First-principles data

compound; symmetry; system; theory; lowest Γ-point phonon frequency excluding acoustic modes (imaginary reported as negative) [1/cm]
CuLa₃N₃; #123; -; HSE; 92.18
PtCoRuV; #47; -; GGA-PBEsol; 67.99
Ba6MgAu; I4/mmm; -; GGA-PBEsol; 27.93
KAg2AsCl6; R-3; -; PET-MAD-S 1.6 (machine-learned potential); 32.81
Al₅Cu₆W; #65; -; PET-MAD-S 1.6 (machine-learned potential); 64.23
VTa₂TiC₄; #160; -; PET-OMAD-S (machine-learned potential); 94.58
GaV₂S₄; #141; -; PET-OMat-S (machine-learned potential); -73.66
C₂H₇N₃O₂; #2; at 3 GPa; HSE06+D3(BJ); 84.63
FeSc₂BaO₆; #148; -; PET-OMat-S (machine-learned potential); -39.51
Gd2Li2In; P4/mbm; -; r²SCAN; 49.24
SiGe; #187; +1.5% biaxial strain in the (10-10) plane, other dimensions held; GFN1-xTB (tight binding); 52.44
TaPdF₆; #225; -; GGA-PBEsol; -39.17